DFT-r2SCAN gives TaNbVRu (P4mm) a ρλ product along the least favorable axis of 15.8 ×10⁻¹⁶ Ω m².
DFT-r2SCAN gives orthorhombic Lu3Ir3Ga8 (Immm, no. 71) a ρλ product along the least favorable axis of 34.3 ×10⁻¹⁶ Ω m².
DFT-r2SCAN predicts that triclinic Ca3W3N5 (P-1, no. 2) has a ρλ product along the least favorable axis of 178 ×10⁻¹⁶ Ω m².
DFT-r2SCAN predicts that Ba2DyCu4O8 (Cmmm) has a ρλ product along the least favorable axis of 708 ×10⁻¹⁶ Ω m².
DFT-r2SCAN gives YMo2Fe5Co5 (P-1) a ρλ product along the least favorable axis of 20.4 ×10⁻¹⁶ Ω m² and a current spin polarization of 42 %.
DFT-r2SCAN gives monoclinic RaCrN3 (P2_1/m, no. 11) a ρλ product along the least favorable axis of 219 ×10⁻¹⁶ Ω m² and a current spin polarization of 100 %.
DFT-r2SCAN predicts that tetragonal MgNi2Zn2 (P4/mbm, no. 127) has a ρλ product along the least favorable axis of 14.9 ×10⁻¹⁶ Ω m².
DFT-r2SCAN predicts that PuGe2 (I41/amd) has a ρλ product along the least favorable axis of 38.0 ×10⁻¹⁶ Ω m².
DFT-r2SCAN gives tetragonal Zr2Pt9Bi (P4/mmm, no. 123) a ρλ product along the least favorable axis of 72.6 ×10⁻¹⁶ Ω m².
DFT-r2SCAN gives orthorhombic Y2AlS (Cmcm, no. 63) a ρλ product along the least favorable axis of 35.9 ×10⁻¹⁶ Ω m².
r²SCAN+rVV10 gives hexagonal Y6MnTe2 (P-62m, no. 189) a ρλ product along the least favorable axis of 63.2 ×10⁻¹⁶ Ω m² and a current spin polarization of -14 %.
DFT-r2SCAN gives BaCa2Si2 (P21/m) a ρλ product along the least favorable axis of 363 ×10⁻¹⁶ Ω m².
DFT-r2SCAN predicts that monoclinic Ba2Cu (C2/m, no. 12) has a ρλ product along the least favorable axis of 35.8 ×10⁻¹⁶ Ω m² and a current spin polarization of -1 %.
DFT-r2SCAN gives triclinic RuV3S6 (P-1, no. 2) a ρλ product along the least favorable axis of 178 ×10⁻¹⁶ Ω m² and a current spin polarization of 95 %.
DFT-r2SCAN gives hexagonal ZrAu2Zn3 (P6/mmm, no. 191) a ρλ product along the least favorable axis of 21.6 ×10⁻¹⁶ Ω m².
DFT-r2SCAN gives monoclinic La3Co2Cu (P2_1/c, no. 14) a ρλ product along the least favorable axis of 57.0 ×10⁻¹⁶ Ω m².
DFT-r2SCAN gives tetragonal Sc4ZrIn5 (P4/mmm, no. 123) a ρλ product along the least favorable axis of 69.2 ×10⁻¹⁶ Ω m².
DFT-r2SCAN gives tetragonal Sr2Rh4Ge3Sb (P-4m2, no. 115) a ρλ product along the least favorable axis of 60.1 ×10⁻¹⁶ Ω m².
DFT-r2SCAN gives LaIn4 (Imma) a ρλ product along the least favorable axis of 23.8 ×10⁻¹⁶ Ω m².
DFT-r2SCAN gives Pt2AuIn2 (P4/mbm) a ρλ product along the least favorable axis of 14.0 ×10⁻¹⁶ Ω m².
DFT-r2SCAN predicts that Ta2NbGe6 (C222) has a ρλ product along the least favorable axis of 19.2 ×10⁻¹⁶ Ω m².
DFT-r2SCAN gives tetragonal CaCu9Sn4 (I4/mcm, no. 140) a ρλ product along the least favorable axis of 35.7 ×10⁻¹⁶ Ω m².
DFT-r2SCAN predicts that rhombohedral Sc8CP3Te4 (R-3m, no. 166) has a ρλ product along the least favorable axis of 63.3 ×10⁻¹⁶ Ω m².
DFT-r2SCAN predicts that hexagonal CaRh6SiAs3 (P-6m2, no. 187) has a ρλ product along the least favorable axis of 21.7 ×10⁻¹⁶ Ω m².